r²SCAN run on copper molybdate-III finished: enthalpy of formation = -1.65 eV per atom [experiment: formation enthalpy = -225 kcal/mol (298 K)]
r²SCAN run on ThMnNiSi2 [P42/mmc] finished: enthalpy of formation = -0.71 eV per atom
r²SCAN+U run on CoNaRbO3 [Cmcm] finished: enthalpy of formation = -1.39 eV per atom
r²SCAN run on CoMnSrGe2 [P4/nmm] finished: enthalpy of formation = -0.42 eV per atom